PBE0-D3(BJ)/SMD//B3LYP-D4 gives the aqueous cleavage of the B-O bond of BF2-OSi(OH)3 (a cluster model of borosilicate glass) by HF2⁻ with NH4⁺ (3 additional explicit water molecules, 1 M preassociated etchant, associative pathway) (remark: this method missed its lab check; no saddle was found, so a constrained structure stands in for it) a Gibbs energy of the first transition state relative to the separated reactants (B-F forms and H transfer, 25 °C) of 7.7 kJ/mol and a Gibbs energy of the third transition state relative to the separated reactants (B-O breaks, 25 °C) of 49.2 kJ/mol. LC-ωPBE-D3(BJ)/SMD//B3LYP-D4 gives H3PO4-mediated Si–N bond breaking with H3O⁺ participation in the Si(NH2)2(OH)-NH2 cluster model of SiN_x in aqueous media (3 additional explicit water molecules, 1 M preassociated etchant, associative pathway) (remark: this method missed its lab check; no saddle was found, so a constrained structure stands in for it) a Gibbs energy of the first transition state relative to the separated reactants (Si-O forms, 25 °C) of -27.0 kJ/mol. r2SCAN-D4/SMD//B3LYP-D4 gives the aqueous cleavage of the Si-Si bond of Si(OSiH3)(SiH3)2-SiH3 (a cluster model of silicon under its native oxide) by OH⁻ (3 further explicit waters, etchant at 1 mol/L, associative path) (remark: this method missed its lab check) a Gibbs energy of the first transition state relative to the separated reactants (Si-O forms and H transfer, 25 °C) of 28.8 kJ/mol and a Gibbs energy of the second transition state relative to the separated reactants (Si-Si breaks, 25 °C) of 29.4 kJ/mol. ωB97M-V/C-PCM//B3LYP-D4 gives the Ge–Si bond oxidation reaction between GeH3-SiH3 (cluster representation of SiGe) and the aqueous H2O2/HF system (1 mol dm⁻³ preassociated etchant, 3 further water molecules treated explicitly, oxidation in more than one elementary step) (remark: this method missed its lab check; no saddle was found, so a constrained structure stands in for it; in ωB97M-V/SMD it lies below a neighboring minimum, so is no barrier from that side) a Gibbs energy of the first transition state relative to the separated reactants (Si-O forms, 25 °C) of 119.0 kJ/mol. r2SCAN-D4/SMD//B3LYP-D4 predicts that aqueous HO2⁻ oxidizing the Si-Si bond of the SiGe model cluster SiF3-Si(SiH3)2GeH3 (3 additional explicit water molecules, 1 M etchant, stepwise oxidation) (remark: this method missed its lab check; no saddle was found, so a constrained structure stands in for it) has a Gibbs energy of the first transition state relative to the separated reactants (Si-O forms, 25 °C) of 24.0 kJ/mol. PBE0-D3(BJ)/SMD//B3LYP-D4 predicts that the Si-O bond-breaking step in wet etching of low-k OSG (modeled by the Si(CH3)2(OH)-OSi(OH)3 cluster) by aqueous F⁻ (explicit solvation by 3 further H2O, 1 mol dm⁻³ etchant, by an associative mechanism) (remark: this method missed its lab check; no saddle was found, so a constrained structure stands in for it; in ωB97M-V/SMD it lies below a neighboring minimum, so is no barrier from that side) has a Gibbs energy of the first transition state relative to the separated reactants (Si-F forms, 25 °C) of 56.1 kJ/mol. r2SCAN-D4/SMD//B3LYP-D4 predicts that water attack on the Si-O linkage in the SiF3-OSiH3 cluster (a model of SiO2), assisted by acetic acid, in aqueous solution (explicit solvation by 3 further H2O, 1 mol dm⁻³ etchant, by an associative mechanism) (remark: this method missed its lab check; no saddle was found, so a constrained structure stands in for it) has a Gibbs energy of the first transition state relative to the separated reactants (Si-O forms, 25 °C) of 23.7 kJ/mol. ωB97M-V/C-PCM//B3LYP-D4 gives H3PO4-mediated Ge–O bond scission in the GeO model cluster Ge(OH)-OGeOH in water (explicit solvation by 3 further H2O, 1 mol dm⁻³ etchant, by an associative mechanism) (remark: this method missed its lab check; no saddle was found, so a constrained structure stands in for it) a Gibbs energy of the first transition state relative to the separated reactants (Ge-O forms, 25 °C) of 10.0 kJ/mol and a Gibbs energy of the third transition state relative to the separated reactants (Ge-O forms and Ge-O breaks, 25 °C) of -4.4 kJ/mol. ωB97M-V/SMD//B3LYP-D4 gives the aqueous oxidation of the Si-As bond of SiH2(OH)-AsH2 (a cluster model of arsenic-doped silicon) by H2O2 with HF (3 further explicit waters, etchant at 1 mol/L, its parts already together, multistep oxidation) (remark: this method missed its lab check; no saddle was found, so a constrained structure stands in for it; in ωB97M-V/SMD it lies below a neighboring minimum, so is no barrier from that side) a Gibbs energy of the first transition state relative to the separated reactants (Si-O forms and H transfer, 25 °C) of 79.7 kJ/mol. ωB97M-V/C-PCM//B3LYP-D4 predicts that In–O bond cleavage in InCl2(H2O)-OIn(OH)2(H2O) (a cluster model of In2O3) by HF together with H3O⁺ in aqueous solution (route starting with metal binding of the new group, in 1 M pre-associated etchant with 3 extra explicit solvent waters) (remark: this method missed its lab check; includes the metal's uptake of water; the metal may hold too few waters; forms with a further bridge, which can be much lower, were left out) has a Gibbs energy of the first transition state relative to the separated reactants (In-F forms, 25 °C) of -123.0 kJ/mol, a Gibbs energy of the intermediate relative to the separated reactants (with the bond whole and a new group other than water on the metal, 25 °C) of -162.3 kJ/mol, a Gibbs energy of the second transition state relative to the separated reactants (In-O breaks, 25 °C) of -112.0 kJ/mol and a Gibbs energy of the product complex relative to the separated reactants (25 °C) of -129.8 kJ/mol. PBE0-D3(BJ)/SMD//B3LYP-D4 gives the aqueous cleavage of the Si-Si bond of SiHF-Si on an edge of a ten-atom cage cut from silicon and capped with H, as on a (100) face (a cluster model of silicon) by F⁻ with NH4⁺ (3 further explicit waters, etchant at 1 mol/L, its parts already together, associative path) (remark: this method missed its lab check; no saddle was found, so a constrained structure stands in for it) a Gibbs energy of the first transition state relative to the separated reactants (Si-F forms, 25 °C) of 32.3 kJ/mol. LC-ωPBE-D3(BJ)/SMD//B3LYP-D4 gives the rupture of the Si–N bond of Si(OSiH3)(NH2)2-NHSiH3 (a model cluster for silicon oxynitride) by a water molecule with the aid of H3PO4 in aqueous solution (explicit solvation by 3 further H2O, 1 mol dm⁻³ etchant, by an associative mechanism) (remark: this method missed its lab check; no saddle was found, so a constrained structure stands in for it) a Gibbs energy of the first transition state relative to the separated reactants (Si-O forms, 25 °C) of 10.3 kJ/mol. ωB97M-V/C-PCM//B3LYP-D4 gives aqueous-phase Si–N bond breaking by H3PO4 in silicon nitride modeled by the Si(NH2)2(OH)-NHSiH3 cluster (+1 explicit H2O, [etchant] = 1 M, associative route) (remark: this method missed its lab check; the vibrations don't confirm a saddle) a Gibbs energy of the first transition state relative to the separated reactants (Si-O forms and H transfer, 25 °C) of 16.4 kJ/mol. ωB97M-V/SMD//B3LYP-D4 predicts that HF-mediated Ti–O bond scission in the TiO2 model cluster Ti(OH)3-OTi(OH)3 in water (1 additional explicit water molecule(s), 1 M etchant, pathway starting with coordination of the new group to the metal) (remark: this method missed its lab check; in ωB97M-V/SMD it lies below a neighboring minimum, so is no barrier from that side; includes the metal's uptake of water; the metal may hold too few waters; forms with a further bridge, which can be much lower, were left out) has a Gibbs energy of the first transition state relative to the separated reactants (Ti-F forms and H transfer, 25 °C) of 11.7 kJ/mol. r2SCAN-D4/SMD//B3LYP-D4 gives the attack of F⁻(aq) that cleaves the Y–O linkage in Y(OH)2(H2O)–OSi(OH)3 (a molecular model of yttrium silicate) (3 added explicit waters, c(etchant) = 1 mol/L, via initial addition of the new group to the metal) (remark: this method missed its lab check; includes the metal's uptake of water; the metal may hold too few waters; forms with a further bridge, which can be much lower, were left out) a Gibbs energy of the first transition state relative to the separated reactants (Y-F forms, 25 °C) of -22.8 kJ/mol, a Gibbs energy of the intermediate relative to the separated reactants (with the bond whole and a new group other than water on the metal, 25 °C) of -58.7 kJ/mol, a Gibbs energy of the second transition state relative to the separated reactants (Y-O breaks, 25 °C) of -30.6 kJ/mol and a Gibbs energy of the product complex relative to the separated reactants (25 °C) of -53.0 kJ/mol. PBE0-D3(BJ)/SMD//B3LYP-D4 predicts that the Si-Si bond-breaking attack of OH⁻(aq) on the SiF3-SiH2SiH3 cluster model of silicon (explicit solvation by 3 further H2O, 1 mol dm⁻³ etchant, by an associative mechanism) (remark: this method missed its lab check; no saddle was found, so a constrained structure stands in for it) has a Gibbs energy of the first transition state relative to the separated reactants (Si-O forms, 25 °C) of 47.4 kJ/mol. DLPNO-CCSD(T)/CBS//B3LYP-D4 plus ωB97M-V/SMD solvation predicts that the oxidation of the Si–Si bond in the silicon cluster model SiH2(SiH3)-SiH3 by HO2⁻ in aqueous solution (non-concerted oxidation, 1 mol dm⁻³ etchant, no further explicit water molecules) (remark: this method missed its lab check; no saddle was found, so a constrained structure stands in for it; with so few waters the separated reactants lie too high, so the etchant seems too reactive) has a Gibbs energy of the first transition state relative to the separated reactants (Si-O forms, 25 °C) of 31.1 kJ/mol. PBE0-D3(BJ)/SMD//B3LYP-D4 gives Si-H bond cleavage in SiH-H on the edge of a 10-atom silicon cage cluster, H-capped as on a (100) surface, by aqueous NH2O⁻ (explicit solvation by 3 further H2O, 1 mol dm⁻³ etchant, by an associative mechanism) (remark: this method missed its lab check; in ωB97M-V/SMD it lies below a neighboring minimum, so is no barrier from that side) a Gibbs energy of the first transition state relative to the separated reactants (Si-O forms, 25 °C) of 33.8 kJ/mol. LC-ωPBE-D3(BJ)/SMD//B3LYP-D4 predicts that the aqueous reaction Si(OH)3-OSi(NH2)3 + H2O (Si-O bond cleavage, silicon oxynitride cluster model) (associative route in pure H₂O, 3 explicit waters in addition to the reactants) (remark: this method missed its lab check; in ωB97M-V/SMD it lies below a neighboring minimum, so is no barrier from that side) has a Gibbs energy of the first transition state relative to the separated reactants (Si-O forms, 25 °C) of 58.7 kJ/mol. ωB97M-V/C-PCM//B3LYP-D4 predicts that Si–N bond cleavage in the silicon nitride cluster model Si(NH2)F2-N(SiH3)2 by F⁻ with NH4⁺ in aqueous solution (3 additional explicit water molecules, 1 M preassociated etchant, associative pathway) (remark: this method missed its lab check; the vibrations don't confirm a saddle) has a Gibbs energy of the first transition state relative to the separated reactants (Si-F forms, 25 °C) of 42.1 kJ/mol. ωB97M-V/C-PCM//B3LYP-D4 gives the aqueous cleavage of the Si-O bond of SiF3-OAl(OH)3⁻ (a cluster model of a silicate of Al) by OH⁻ (3 further explicit waters, etchant at 1 mol/L, associative path) (remark: this method missed its lab check; in ωB97M-V/SMD it lies below a neighboring minimum, so is no barrier from that side; continuum solvation is poor at so high a charge; includes the metal's uptake of water; the metal may hold too few waters; forms with a further bridge, which can be much lower, were left out) a Gibbs energy of the first transition state relative to the separated reactants (Si-O forms, 25 °C) of 37.6 kJ/mol, a Gibbs energy of the second transition state relative to the separated reactants (2 H transfers, 25 °C) of 28.7 kJ/mol and a Gibbs energy of the fifth transition state relative to the separated reactants (H transfer, 25 °C) of 4.4 kJ/mol. ωB97M-V/C-PCM//B3LYP-D4 gives Ge–O bond scission in GeH(SiH3)2-OH, a molecular model of SiGe, via acidic hydrolysis with H3O⁺ in water (explicit solvation by 3 further H2O, 1 mol dm⁻³ etchant, by an associative mechanism) (remark: this method missed its lab check; in ωB97M-V/SMD it lies below a neighboring minimum, so is no barrier from that side) a Gibbs energy of the first transition state relative to the separated reactants (Ge-O forms and H transfer, 25 °C) of 20.2 kJ/mol. ωB97M-V/SMD//B3LYP-D4 predicts that Si-O bond breaking by HF2⁻(aq) in SiO2 modeled as a SiF3-OSiH3 cluster (explicit solvation by 2 further H2O, 1 mol dm⁻³ etchant, by an associative mechanism) (remark: this method missed its lab check; no saddle was found, so a constrained structure stands in for it) has a Gibbs energy of the first transition state relative to the separated reactants (Si-F forms, 25 °C) of 26.2 kJ/mol. r2SCAN-D4/SMD//B3LYP-D4 predicts that the aqueous oxidation of the Si-H bond of Si(OSiH3)(SiH3)2-H (a cluster model of silicon's native oxide) by ClO⁻ (3 further explicit waters, etchant at 1 mol/L, multistep oxidation) (remark: this method missed its lab check; no saddle was found, so a constrained structure stands in for it; in ωB97M-V/SMD it lies below a neighboring minimum, so is no barrier from that side) has a Gibbs energy of the first transition state relative to the separated reactants (Si-O forms, 25 °C) of 24.6 kJ/mol.